Calculated properties

- RbAgSO4 [P31c]: r²SCAN shifted to the HSE06 gap n⊥c (λ = 589 nm) 1.62, n (E ∥ c, λ = 589 nm) 1.61
- NpFeAc2O8 [P-1, no. 2]: r²SCAN+U shifted to the HSE06 gap RI at 589 nm (vibration direction 37° from a) 2.17, principal refractive index at 589 nm (axis inclined 42° to c) 2.42, principal refractive index at 589 nm (axis inclined 52° to c) 2.44